DFT results

DFT (PBEsol) predicts that orthorhombic TiNbRu$_{4}$IrAl$_{3}$ in No. 38 (-0.75% biaxial strain in the (100) plane) has an average volume per atom of 13.9 Å^3/atom.